First-principles data

β-Si3N4 (P63/m), P on Si's site, net spin 1 μB at charge -2 and 0 μB at charge -3
functional: HISS
remark: it has rearranged away from the named sites; one charge is never the lowest (negative U); this method missed its lab check
triple acceptor level (2-/3-) above E_v: 5.28 eV
triple acceptor level (2-/3-) below E_c: 1.35 eV

adsorbed AlF on the Al-terminated γ-TiAl(110) surface
functional: detailed balance with unit sticking on RPBE//rev-vdW-DF2
remark: the same calculation in rev-vdW-DF2 missed its lab check on binding energies
base-10 logarithm of the desorption rate constant in s⁻¹ at 200 °C: -3.8
base-10 logarithm of the desorption rate constant in s⁻¹ at 300 °C: -0.5
base-10 logarithm of the desorption rate constant in s⁻¹ at 400 °C: 1.8

perovskite cell of 8 SrTiO3 units with co-substitution of 1 Ti by Ga and 1 O by F, lowest arrangement found, stress-free, space group Pm, pseudocubic axes a ≤ b ≤ c
functional: DFT (PBEsol)
remark: the same calculation in r2SCAN+rVV10 missed its lab check; the cell is polar, so this may be a frozen ferroelectric's response; its symmetry isn't settled; omits the quantum motion that keeps real SrTiO3 non-polar
frequency of the soft mode polarized along a: 76 cm-1
frequency of the soft mode polarized along b: 40 cm-1
soft phonon frequency for polarization along c: 120 cm-1
Δε_soft/ε_ion along a: 0.87
ratio of the soft-mode dielectric strength to the ionic permittivity along b: 0.14
Δε_soft/ε_ion along c: 0.20

Si–H bond scission by HF(aq) in the Si(SiH3)3–H cluster model of Si, 3 further explicit waters, etchant at 1 mol/L, direct path with no adduct
functional: DLPNO-CCSD(T)/CBS//B3LYP-D4 plus ωB97M-V/SMD solvation
remark: this method missed its lab check
activation free energy at 25 °C (largest rise from the reactants or any earlier minimum): 124.8 kJ/mol
common logarithm of the transition-state theory (TST) rate per bond per second in 1 molar etchant at 25 °C: -9.1

bare CoSi2(111) slab whose topmost trilayer is Si–Co–Si, surface Si atom (bonded to 2 Co and Si, and to O of the adsorbate; 0.1 Å above the adsorbate-free surface's top heavy atom) beside adsorbed atomic O, coverage 0.91 per nm²
functional: r2SCAN on r2SCAN+rVV10 geometries
remark: a bond of the surface opens
Si Bader charge (ground state): 1.15 e
Bader atomic charge q(Si) in the core-hole final state, hole charge counted: 0.47 e

amorphous Al2O3 with 7.2×10¹⁴ OH/cm², reaction C4H7O2* + H* → nPrCOOH at a full inhibitor layer of butanoic acid (bound by nPrCOOH + OH* → C4H7O2* + H2O; 4.5 per nm²), 1.11 nm² cell
functional: transition-state theory on r2SCAN+rVV10
remark: this method missed its lab check on layers' densities and losses; one patch of a glass that a learned potential made; other bonds change too; the slab has a lower form
−k_B d ln k_des/d(1/T) of the gaseous product at 250 °C: 1.31 eV
log10 of the pre-exponential factor for product desorption in s⁻¹ at 250 °C: 18.9
log10 k_des (k_des in s⁻¹) for the gaseous product at 250 °C: 6.3

otherwise H-covered Si(001) with a (2×1) reconstruction, reaction Si4H10(g) → Si2H5* + Si2H5* (dissociative adsorption) at the two atoms of one dimer (bare Si and bare Si), 2.36 nm² cell
functional: r2SCAN+rVV10
zero-point vibrational contribution to the activation energy out of the adsorbed precursor state: -0.05 eV
zero-point energy correction to the transition-state energy relative to the separated reactants: -0.02 eV
change in zero-point energy on adsorption, before reaction: 0.03 eV
change in zero-point energy from the separated reactants to the product: 0.06 eV

polar o-Hf0.5Zr0.5O2 with 12.5% of the cations replaced by Fe and 3.12% of the O sites left vacant as compensation, stress-free, one quasi-random Hf14Zr14Fe4O62 cell, uniform polarization reversal with the polar and spacer layers swapping roles
functional: HSE06 on r2SCAN+rVV10 geometries
remark: not checked against measurements; an electronic state is unsure
polarization reversal barrier: 72.1 meV per formula unit

antipolar orthorhombic Pbca ZrO2 with 1.56% uncompensated O vacancies on the O sites, stress-free, Zr32O63 cell
functional: DFT (PBEsol)
remark: not checked against measurements
energy difference from the polar Pca2_1 phase, E − E(Pca2_1): -12.7 meV per formula unit

CH2CH adsorbed on Ir(111)
functional: optB88-vdW//rev-vdW-DF2
remark: the same calculation in rev-vdW-DF2 missed its lab check; some starts fell apart, so it may be short-lived
ΔE_f [CH4(g)/H2(g) reference]: 1.36 eV

wurtzite Al0.75Sc0.25N:Si with 6.25% cation-site substitution and 2.08% of cation sites vacant for charge compensation, (0001) film at +1% biaxial strain, one quasi-random Al32Sc12Si3N48 cell
functional: DFT (PBEsol)
remark: not checked against measurements
κ_⊥ (static, perpendicular to c, fixed strain): 9.96
clamped static relative permittivity along the c axis: 13.83

an isolated pair of neutral S and Zr atoms, lowest electronic state found, relative to the separate atoms
functional: scalar-relativistic ωB97M-V
remark: not checked against measurements
E_int at R = 0.2 Å: 11605.4 eV
E_int at R = 0.25 Å: 7102.9 eV
E_int at R = 0.3 Å: 4643.1 eV
E_int at R = 0.35 Å: 3218.5 eV
E_int at R = 0.4 Å: 2322.3 eV
E_int at R = 0.45 Å: 1668.6 eV